Formula & Case & Theory & Remark & Result \\
\hline
amorphous Ga-Zn oxide (Ga:Zn = 1:5) & O atom (bonded to 1 Ga and 3 Zn; 3.87 Å from the defect) at an O vacancy (charge 0; the missing O was bonded to 1 Ga and 3 Zn; nearest metals Ga at 1.5 Å, Zn at 1.6 Å, Zn at 2.7 Å, Zn at 2.8 Å and Zn at 3.1 Å) & HSE06 on r2SCAN geometries & such values missed their lab check; a learned potential made the glass & ¹⁷O QCC (C_Q) 2.91 MHz \\
In-Ga-O in the amorphous phase (In:Ga at. ratio 1:2) & Ga atom (neighbours O at 1.85, 1.87, 1.87 and 1.90 Å; nearest metal Ga at 3.09 Å; 2.34 Å from the defect) at an O vacancy (charge +2; the missing O was bonded to 1 In and 2 Ga; nearest metals Ga at 2.0 Å, Ga at 2.3 Å, In at 2.5 Å, Ga at 2.9 Å and Ga at 3.1 Å) & HSE06 on r2SCAN geometries & such values missed their lab check; a learned potential made the glass & ⁷¹Ga C_Q 35.1 MHz; η (EFG) 0.12 \\